Simulation summary

r2SCAN run on strontium thioaluminate (SrAl2S4) (Fddd, No. 70), (001) surface plane, terminated by half a layer of Sr over S, from the bulk band edges finished: IP = 4.76 eV
HSE06 run on samarium tribromide (SmBr3) (Cmcm, No. 63), (001) surface plane, terminated by Br over SmBr, from the bulk band edges (remark: 4f levels left out) finished: EA = 4.07 eV
r2SCAN run on Ni2ZnGe (Fm-3m), (111) surface, ending in half a plane of Zn over Ni finished: outward displacement of the outermost Zn atoms relative to the slab centre = -0.13 Å
r2SCAN run on Nb5Ga (Cmmm), (110) surface, ending in Nb over Nb and Nb finished: E_vac − EF = 3.99 eV
r2SCAN run on barium nickel phosphide (BaNi9P5) (P63/mmc, No. 194), (10-10) surface plane, terminated by half a layer of P over 2 Ni finished: E_vac − EF = 3.36 eV
r2SCAN run on NixCo1−xAl (x = 0.733) (Pm-3m, No. 221), random substitutional alloy finished: atomic volume = 11.7 Å³/atom
r²SCAN with HSE06 band edges run on pyrite-type MgSe2 (Pa-3), Se vacancy finished: number of unpaired spins in charge state 0 = 0.00, number of unpaired spins in charge state -1 = 1, number of unpaired spins in charge state -2 = 0.00
r2SCAN run on BeO (P63mc), Ca migration by the vacancy mechanism, wurtzite, on Be's site, paired with a vacancy of Be, charge -2 finished: barrier to migration along the (0 0 1) plane = 2.25 eV, upper limit on E_mig for 3D diffusion = 2.46 eV
r2SCAN run on BaxPb1−xTiO3 (x = 0.905) (P4mm, No. 99), random substitutional alloy (remark: The cell didn't keep the structure that is given, since the atoms of one kind of site moved 0.10 Å together, so its values are those of a distorted form) finished: atomic volume = 13.0 Å³/atom
r²SCAN+U run on lead chromium fluoride (Pb2CrF7) (P21/c, No. 14), (011) surface plane, terminated by F over F, F, Cr, F, Pb and F finished: local moment on the chromium atoms nearest the surface = 2.30 μ_B
r2SCAN run on ordered MgSn0.5Si0.5P2 (I-4, No. 82), (101) surface plane, terminated by half a layer of P over Mg, from the bulk band edges finished: EA = 3.34 eV
r2SCAN run on calcium platinum silicide (CaPtSi) (P213, No. 198), neutral v_Si defect, Si-rich regime finished: formation enthalpy = 1.99 eV
r²SCAN with HSE06 band edges run on IGZO (ZnInGaO4) (R3m, No. 160), W_Zn defect (remark: further charges may be stable) finished: number of unpaired spins in charge state +4 = 0.00, number of unpaired spins in charge state +3 = 1
HSE06 run on La2W3O12 (C2/c), (010) surface, ending in 4 O over 2 O, from the bulk band edges finished: IP = 8.54 eV
r²SCAN with HSE06 band edges run on hafnium dioxide (HfO2) (Pca21, No. 29), Ti_Hf defect (remark: further charges may be stable) finished: emission bandwidth at 300 K for hole capture by a center of charge -1 = 0.64 eV
r²SCAN on a learned potential's paths run on Cu2ZnSiS4 (Pmn21), Cu migration by the interstitial mechanism, charge: 1, path: the easiest finished: activation energy for migration = 0.14 eV